Al7BN8 (Cm), Ir replacing B (Ir_B), an ordered alloy
functional: HSE06 hybrid DFT
nearest-neighbor Ir-N distance (charge state +2): 1.91 Å
iridium displacement from the lattice site in the +2 charge state: 0.31 Å
nearest-neighbor Ir-N distance (charge state +1): 2.00 Å
iridium displacement from the lattice site in the +1 charge state: 0.33 Å
nearest-neighbor Ir-N distance (charge state 0): 2.08 Å
iridium displacement from the lattice site in the 0 charge state: 0.32 Å